amorphous HfO₂ bearing 6.7 OH groups per square nanometer, surface Hf atom (bonded to 6 O, and to Cl of the adsorbate; 3.0 Å below the adsorbate-free surface's top heavy atom) beside intact adsorbed AlMeCl2, surface coverage 0.84 nm⁻²
functional: PBEsol ΔSCF on r²SCAN+rVV10 geometries
remark: its lab check passed, but had no case like this; one small patch, and a learned potential made the glass; partly dissociated, with a bond stretched by over 18%; less sure for a transition metal in a compound
core-level Hf 4f7/2 binding-energy shift (relative to the substrate's own line): 0.44 eV